DFT results

interstitial C at the Σ11 (113)[1-10] symmetric tilt grain boundary in L12 Al3Sc, GB solute coverage = 1.81 atoms nm⁻²; r2SCAN; d_min(C-Al) 2.04 angstrom; d_min(C-Sc) 2.21 angstrom; net atomic charge of the C solute from Bader analysis -3.23 e; expansion normal to the boundary relative to the clean boundary 0.11 angstrom